DFT results

## Rh$_2$Cr, slab model of the (001) surface, about 11 Å thick
r2SCAN meta-GGA results
remark: doubtful
E$_{vac}$ − E$_F$: 4.7 eV

## (110) HfSc$_2$Mg surface in P4/mmm, 11.3 Å film
MGGAC results
E$_{vac}$ − E$_F$: 3.4 eV